With r²SCAN+D3(BJ)-ATM, we obtain for the (001) surface of Sr2CuP2O8 in #12 (12.6 Å film) (remark: not the ground state) a conduction band minimum below the vacuum level of 4.52 eV.
Calculations on Cd_{Ga} in Sc5Ru4Ga in #123 (1 in 4) with DFT-r2SCAN yield a unit-cell parameter a of 3.233 angstrom, a cell length c of 16.23 angstrom, a mean dopant–neighbour distance over the 14 closest atoms of 3.092 angstrom and a volume change per atom of 0.930 %.